Calculated properties

DFT-r2SCAN run on Ba₂Zn₄In₃Ge (No. 115) finished: width of the hyperbolic region = 0.00 eV, average interband ε₂ between 800 and 2500 nm = 31
r²SCAN+rVV10 run on C₁₈H₁₈N₄O₁₀S₂ (No. 2) finished: me* (DOS) = 3.1 m0, conduction-band effective DOS at 300 K = 1.4e+20 cm^-3, energy offset of the second conduction band from the first = 0.23 eV, hole eff. mass = 6.7 m0, hole DOS mass mdh = 7.8 m0, effective DOS Nv (T = 300 K) = 5.5e+20 cm^-3
DFT-r2SCAN run on W₃GaAl₃Ge₂ (No. 5) finished: Im ε_inter at ħω = 3 eV = 14, Im ε_inter at ħω = 5 eV = 18
r²SCAN+rVV10 shifted to the HSE06 gap run on RbZnI₃ (No. 36) finished: RI (long-wavelength limit) = 1.94, electronic part of the relative permittivity (εel) = 3.76, optical constant n at 589 nm = 2.00, long-wavelength birefringence = 0.070, birefringence at 589 nm = 0.084, Abbe coefficient = 20
DFT-r2SCAN run on ScGeSi (No. 63) finished: R(450 nm) = 54 %, R(550 nm) = 53 %, R(633 nm) = 57 %, R(650 nm) = 58 %
r²SCAN+rVV10 shifted to the HSE06 gap run on Rb3Er3PaS8 (R-3m) (remark: 4f levels left out) finished: theoretical absorption onset relative to the band gap = 0.22 eV, absorption threshold for vertical transitions at α = 10 μm⁻¹ = 4.67 eV, absorption coefficient at 589 nm from direct transitions = 1.2 per μm, maximum theoretical PV efficiency for a 0.5-micrometer-thick absorber (direct absorption only) = 14.1 %
DFT-r2SCAN run on RaPbZrTiO₆ (No. 99) finished: radium electric field gradient (Vzz) = 0.031 ×10²¹ V/m², asymmetry parameter η of the Ra EFG tensor = 0.00, lead electric field gradient (Vzz) = -4.35 ×10²¹ V/m², asymmetry parameter η of the Pb EFG tensor = 0.00, zirconium electric field gradient (Vzz) = 13.3 ×10²¹ V/m², asymmetry parameter η of the Zr EFG tensor = 0.00
DFT-HSE06 run on K₂La₂SnS₆ (No. 12) finished: theoretical band gap = 2.38 eV
DFT-r2SCAN run on Ca3Ir2Cu2Si4 (Immm) finished: unscreened plasma energy of the conduction electrons = 3.42 eV, lowest principal unscreened plasma frequency = 1.87 eV, first (lowest) plasmon energy = 16.60 eV, solar absorptivity of the opaque material = 47 %, luminous transmittance T_lum for a 10 nm thin film = 33 %, width of the hyperbolic region = 0.04 eV
DFT-r2SCAN run on TaVP (Pnma) finished: density of states at the Fermi energy including spin-orbit interaction = 0.58 per eV per atom, binding energy per atom relative to free atoms (SOC included) = 6.09 eV atom⁻¹
DFT-r2SCAN run on BaPd2Si (P63/mmc) finished: Im ε_inter at ħω = 0.5 eV = 6.0, Im ε_inter at ħω = 0.75 eV = 3.8, Im ε_inter at ħω = 1 eV = 5.6, Im ε_inter at ħω = 1.25 eV = 6.7, Im ε_inter at ħω = 1.5 eV = 9.2, Im ε_inter at ħω = 2 eV = 8.2
r²SCAN+rVV10 run on CsNaGe₂Cl₆ (No. 15) finished: mean Bader effective charge QB of Cs = 0.88 e, mean Bader effective charge QB of Na = 0.90 e, mean Bader effective charge QB of Ge = 1.09 e, mean Bader effective charge QB of Cl = -0.66 e
r²SCAN+U run on Ba₃Mn₂RuO₉ (No. 160) finished: mean Bader effective charge QB of Ba = 1.63 e, mean Bader effective charge QB of Mn = 1.93 e, mean Bader effective charge QB of Ru = 1.80 e, mean Bader effective charge QB of O = -1.17 e
DFT-r2SCAN run on strontium hafnate (No. 99) finished: B/G ratio = 1.76, longitudinal acoustic velocity = 6.30 km/s, transverse speed of sound = 3.59 km/s, average elastic wave velocity vm = 3.99 km/s, θ_Debye = 493 K, κ_min = 1.3 W/m-K; vs experiment: SrHfO3 (orthorhombic perovskite, Pnma): longitudinal speed of sound = 6118 m/s (ceramic, 298 K, 91% dense, ultrasonic pulse-echo), transverse speed of sound = 3531 m/s, or 3.531 km/s (ceramic, 298 K, 91% dense, ultrasonic pulse-echo), Debye temperature = 490 K (ceramic, from elastic constants, 91% dense, ultrasonic pulse-echo)
DFT-r2SCAN run on ZnTi₉S₁₆ (No. 7) finished: minimum Zn–S interatomic distance = 2.29 Å, minimum Ti–S interatomic distance = 2.36 Å
r²SCAN with spin–orbit coupling run on Ac₂ZrP₂N₆ (No. 166) finished: spin-splitting energy ΔE (VB) = 0.00 meV, valence-band spin-splitting coefficient α = 0.00 eV Å, conduction band spin-splitting energy = 0.00 meV, spin-splitting coefficient αCB = 0.00 eV Å